According to r²SCAN, a Cd<sub>Mn</sub> center in Heusler MnCo<sub>2</sub>Ge (1 in 8) has an electronic DOS in a window of about ±0.4 eV centered on the Fermi energy of 0.483 states/eV per atom, a near-E<sub>F</sub> spin polarization of 25.28 %, a cell spin magnetic moment of 36.19 Bohr magnetons and a largest single-site spin moment (m<sub>max</sub>) of 3.314 Bohr magnetons.
At the PBEsol level, a Pt<sub>Rh</sub> center in RhNiCu<sub>2</sub> (I-4m2) (1 in 8) shows an electronic DOS in a window of about ±0.4 eV centered on the Fermi energy of 1.133 states/eV per atom, a near-E<sub>F</sub> spin polarization of -26.91 %, a cell spin magnetic moment of 8.112 Bohr magnetons and a largest single-site spin moment (m<sub>max</sub>) of 0.549 Bohr magnetons.
According to LDA, V substituting for Nb (site 1 of 2) in Nb4B2SnAs (P-6m2) (1 in 16) has an electronic DOS in a window of about ±0.4 eV centered on the Fermi energy of 0.373 states/eV per atom.
At the r²SCAN+rVV10 level, a neutral Ca vacancy (13-fold site) in Ca3Mg4Ge4 (C2/m) (33-atom cell) shows an electronic DOS in a window of about ±0.4 eV centered on the Fermi energy of 0.184 states/eV per atom.